First-principles data

Formula; Space group; Theory; Distance to the next valence band [eV]
orthorhombic Cs₄Cd₂PbSn; #38; r2SCAN; 0.34
hexagonal ZnMoN₂; #194; r2SCAN; 0.93
triclinic Cs₂Al₂O(AsO₄)₂; #2; r2SCAN; 0.01
SrLaAuS3; P21/m; r2SCAN+rVV10; 0.66